## amorphous multicomponent oxide with In, Ga and Zn cations in a mole ratio of 3:2:1, In atom (bonded to 6 O at 2.09 to 2.30 Å), defect-free, melt-quenched sample 4
HSE06 on r2SCAN geometries results
remark: such values missed their lab check, which had only other elements; a learned potential made the glass
¹¹⁵In nuclear quadrupole coupling constant (C_Q): -173 MHz

## amorphous In-Zn oxide (In:Zn = 2:1), In atom (bonded to 6 O; 3.21 Å from the defect) at interstitial H (charge -1; as H on metal; nearest metals In at 1.9 Å, In at 2.0 Å, Zn at 2.9 Å, In at 3.1 Å and In at 3.1 Å)
HSE06 on r2SCAN geometries results
remark: such values missed their lab check, which had only other elements; a learned potential made the glass; usually not the lowest form at this charge
¹¹⁵In nuclear quadrupole coupling constant (C_Q): -299 MHz

## amorphous In-Ga-O with In:Ga = 1:1, In atom (bonded to 5 O; 2.99 Å from the defect) at an O vacancy holding two H (charge +2; as one H on metal and a hydroxyl; the missing O was bonded to 2 In and 2 Ga; nearest metals Ga at 2.0 Å, In at 2.3 Å, Ga at 2.3 Å, In at 3.0 Å and In at 3.3 Å)
HSE06 on r2SCAN geometries results
remark: such values missed their lab check, which had only other elements; a learned potential made the glass; the sign means little, as η is near 1
¹¹⁵In nuclear quadrupole coupling constant (C_Q): 252 MHz

## amorphous multicomponent oxide with In, Ga and Zn cations in a mole ratio of 4:1:1, In atom (bonded to 6 O; 3.92 Å from the defect) at an O vacancy holding one H (charge +1; as H on metal; the missing O was bonded to 2 In, 1 Ga and 1 Zn; nearest metals Ga at 1.9 Å, In at 2.3 Å, Zn at 2.5 Å, In at 2.7 Å and In at 3.9 Å)
HSE06 on r2SCAN geometries results
remark: such values missed their lab check, which had only other elements; a learned potential made the glass
¹¹⁵In nuclear quadrupole coupling constant (C_Q): -89 MHz

## amorphous-phase In2O3, In atom (bonded to 5 O; 3.96 Å from the defect) at an O vacancy holding one H (charge -1; as H on metal; the missing O was bonded to 4 In; nearest metals In at 1.9 Å, In at 2.2 Å, In at 2.4 Å, In at 2.4 Å and In at 3.4 Å)
HSE06 on r2SCAN geometries results
remark: such values missed their lab check, which had only other elements; a learned potential made the glass; it may ionize in a larger cell; metals trap two of the electrons, and in HSE06 such forms are almost never as stable as charge +1; includes a lasting rearrangement of the glass
¹¹⁵In nuclear quadrupole coupling constant (C_Q): -267 MHz

## amorphous In-Ga-O with In:Ga = 2:1, In atom (bonded to 5 O; 3.95 Å from the defect) at interstitial H (charge +1; as a hydroxyl; nearest metals In at 2.4 Å, In at 2.4 Å, In at 2.7 Å, Ga at 2.7 Å and Ga at 2.9 Å)
LAK on r2SCAN geometries results
remark: such values missed their lab check, which had only other elements; a learned potential made the glass; the sign means little, as η is near 1
¹¹⁵In nuclear quadrupole coupling constant (C_Q): 191 MHz

## amorphous In-Ga oxide (In:Ga = 3:1), In atom (bonded to 6 O at 2.08 to 2.35 Å), defect-free, quenched sample 5
r2SCAN meta-GGA results
remark: such values missed their lab check, which had only other elements; a learned potential made the glass
¹¹⁵In nuclear quadrupole coupling constant (C_Q): -171 MHz
electric field gradient asymmetry parameter: 0.41

## amorphous In-Zn-O with In:Zn = 5:1, In atom (bonded to 4 O at 2.03 to 2.14 Å), defect-free, melt-quenched sample 5
HSE06 on r2SCAN geometries results
remark: such values missed their lab check, which had only other elements; a learned potential made the glass
¹¹⁵In nuclear quadrupole coupling constant (C_Q): 301 MHz

## amorphous In-Ga-Zn oxide (In:Ga:Zn = 2:3:1), In atom (with a share of the trapped electrons; neighbours O at 2.16, 2.19 and 2.28 Å; nearest metal In at 2.95 Å; 2.47 Å from the defect) at interstitial H (charge -1; as a hydroxyl; nearest metals Zn at 2.4 Å, In at 2.5 Å, In at 2.5 Å, Ga at 2.7 Å and Ga at 2.7 Å)
HSE06 on r2SCAN geometries results
remark: such values missed their lab check, which had only other elements; a learned potential made the glass; metals trap two of the electrons, and in HSE06 such forms are almost never as stable as charge +1
¹¹⁵In nuclear quadrupole coupling constant (C_Q): -329 MHz
electric field gradient asymmetry parameter: 0.60